CaPuBr6 (R-3)
functional: r²SCAN+U
volume: 34.3 A^3/atom